First-principles data

At the SevenNet-0 (machine-learned potential) level, SnHfZn2O6 [R3, No. 146] ((11-20) in-plane biaxial strain of -1.2%) shows a strain energy of 2.775 meV per atom and an average in-plane stress (tensile positive) of -3.172 GPa. At the GW (G₀W₀@PBE) level, ordered In0.5Al0.5Sb [P-4m2, No. 115] ((001) in-plane biaxial strain of -1.5%) shows a calculated smallest direct gap of 1.226 eV. At the DFT (LDA) level, Pt5Ca [P6/mmm, No. 191] ((11-20) in-plane biaxial strain of -2%) shows an electronic DOS in a window of about ±0.2 eV centered on the Fermi energy of 0.544 states/eV per atom. At the DFT-PBE level, beta-V2H [C2/m, No. 12] ((001) in-plane biaxial strain of +1.5%) shows a d_max from H to its first coordination shell of 1.799 Å and a lattice strain perpendicular to the (001) planes of -1.411 %. At the GFN1-xTB (tight binding) level, Al3GaP2As2 [Pm, No. 6] (+2.4% uniaxial deformation along [001], cell otherwise fixed) shows a strain energy of 4.419 meV per atom and a stress along the uniaxial loading direction (positive for tension) of 2.624 GPa. According to RPBE, cubic TiPbO3 [Pm-3m, No. 221] (optimization started from an orthorhombic Pmmm cell) (remark: doubtful: it includes the strain energy of another functional's geometry) has a total energy with respect to the P4mm structure of 37.96 meV per atom. At the DFT-PBEsol level, GaAl2InSc4N8 [P2/m, No. 10] shows an average volume per atom of 10.5 A^3/atom. At the DFT-PBEsol level, WSnCo2O7 [Cm, No. 8] shows an average volume per atom of 13.3 A^3/atom.